Computed values

NbSi2(0001)/WS2(0001) interface by r2SCAN+rVV10 (remark: this method failed a lab check: work of separation) → ideal work of separation 0.675 J m⁻²
SrGa4(101)/SrP(10-10) interface by r2SCAN+rVV10 → smallest cross-interface atomic separation 2.38 Å, dipole potential step across the interface 1.93 eV
InGa3N4(010) [wurtzite (11-20)] grown on AlP(100) by r2SCAN+rVV10 with HSE06 band edges → band offset VBM(film) − VBM(substrate) -0.318 eV, band offset CBM(film) − CBM(substrate) -0.396 eV
trigonal GaSiO3 [#162] by r2SCAN → magnetic moment per atom 0.00 μB per atom
G-phase Ta6Co16Si7 by r2SCAN → mean atomic volume 11.9 Å^3/atom
P-3m1 MgI2(0001) on I41/a BaMoO4(112) by r2SCAN+rVV10 with HSE06 band edges → band offset VBM(film) − VBM(substrate) 1.26 eV, band offset CBM(film) − CBM(substrate) -0.130 eV
Mg2SiO4(100) grown on WSe2(0001) by r2SCAN+rVV10 with HSE06 band edges → band offset VBM(film) − VBM(substrate) -1.28 eV, band offset CBM(film) − CBM(substrate) 4.09 eV
CoGe(001)/PdS2(001) interface by r2SCAN+rVV10 → smallest cross-interface atomic separation 2.09 Å, dipole potential step across the interface -1.02 eV
Ge/Si0.1875Ge0.8125 on Si0.25Ge0.75(110) by HSE06 + SOC → band offset CBM(second layer) − CBM(first layer) 0.0728 eV, band offset VBM(first layer) − VBM(second layer) 0.195 eV, theoretical Eg(first layer) 0.646 eV, theoretical Eg(second layer) 0.914 eV
tetragonal Nd2ScSi2 [#127], (310) slab by r2SCAN → electron work function 3.36 eV
AlAs/GaAs heterostructure, coherently strained to (110)-oriented GaAs0.5P0.5 by HSE06 + SOC → band offset CBM(second layer) − CBM(first layer) 0.319 eV, band offset VBM(first layer) − VBM(second layer) -0.581 eV, theoretical Eg(first layer) 1.70 eV, theoretical Eg(second layer) 1.43 eV; vs measured: the interface of GaAs with AlAs: conduction band offset 0.29 eV (AlAs's edge is the higher, 300 K), valence band offset 0.45 eV (in size, film, (100) face, grown by MBE)
Si2CN4(100)/CuInSe2(110) interface by r2SCAN+rVV10 → ideal work of separation 0.803 J m⁻², smallest cross-interface atomic separation 2.11 Å, dipole potential step across the interface 0.706 eV
monoclinic Cd2Sn2Sb3N [#5], (100) slab by r2SCAN → E_surf 0.41 J m⁻²
TaBO4(100) with a NdMg2(111) overlayer by r2SCAN+rVV10 with HSE06 band edges (remark: this method failed a lab check: a barrier's change between two metals on one substrate; 4f levels left out) → n-type barrier height 0.674 eV, p-type barrier height 4.62 eV
orthorhombic BaMg5Zn2 [#71], (121) slab by r2SCAN → electron work function 3.38 eV
Pb(110)/HfGeTe4(010) interface by r2SCAN+rVV10 (remark: this method failed a lab check: work of separation) → ideal work of separation 0.429 J m⁻²
tetragonal SrAu2Al2 [#139], (103) slab by r2SCAN → E_surf 0.93 J m⁻²
Fm-3m TiN(100) on I-42m Cu2HgGeS4(110) by r2SCAN+rVV10 with HSE06 band edges (remark: this method failed a lab check: a barrier's change between two metals on one substrate) → n-type barrier height 0.530 eV, p-type barrier height 0.553 eV
Fm-3m Ba2MgWO6(100) on F-43m ZnSe(100), fit 2 by r2SCAN+rVV10 with HSE06 band edges → band offset VBM(film) − VBM(substrate) -1.69 eV, band offset CBM(film) − CBM(substrate) 0.256 eV
TaRu(111)/BiGaO3(001) interface by r2SCAN+rVV10 → smallest cross-interface atomic separation 1.91 Å, dipole potential step across the interface -0.392 eV
MgAs4(101)/AgAlS2(110) interface, lattice match 2 by r2SCAN+rVV10 → ideal work of separation 0.860 J m⁻², smallest cross-interface atomic separation 2.31 Å, dipole potential step across the interface -0.821 eV
Tl(0001)–SiO2(100) (rutile structure) interface by r2SCAN+rVV10 with HSE06 band edges → n-type barrier height 1.89 eV
SrSiO3(11-1) grown on Cu2ZnGeS4(110) by r2SCAN+rVV10 with HSE06 band edges → band offset VBM(film) − VBM(substrate) -3.11 eV, band offset CBM(film) − CBM(substrate) 1.69 eV
Ag(110)/SrCaSi(001) interface by r2SCAN+rVV10 → smallest cross-interface atomic separation 2.49 Å, dipole potential step across the interface 1.80 eV